rhombohedral MnHgSe2 (R-3m, No. 166), (11-20) surface, film thickness 5.0 Å by r2SCAN → surface energy per unit area 0.53 J m-2
cubic Mg6In2N (Fm-3m, No. 225), (111) surface, film thickness 5.1 Å by HSE06 (remark: doubtful: it includes the strain energy of another functional's geometry) → surface energy per unit area 0.57 J m-2
tetragonal Mg2TiAu3 (P4/mmm, No. 123), (110) surface, film thickness 8.9 Å by PET-OMat-S (machine-learned potential) → surface energy per unit area 0.98 J m-2
PdNiCu2 (R-3m), (11-20) surface, 5.2 Å film by r2SCAN (remark: doubtful: it includes the strain energy of another functional's geometry) → surface energy per unit area 1.82 J m-2
orthorhombic ZrTiSi2 (Pmn21, No. 31), (100) surface, film thickness 3.7 Å by r2SCAN (remark: doubtful: it includes the strain energy of another functional's geometry) → surface energy per unit area 1.96 J m-2
MgYSc2Zn4 (R-3m), (10-10) surface, 5.4 Å film by r2SCAN → surface energy per unit area 1.24 J m-2
ZrNb2Mo (P4/mmm), (110) surface, 6.8 Å film by r2SCAN → surface energy per unit area 2.14 J m-2
monoclinic TlHfS2Cl (P21/m, No. 11), (010) surface, film thickness 12.8 Å by MACE-MPA-0 (machine-learned potential) → surface energy per unit area 0.32 J m-2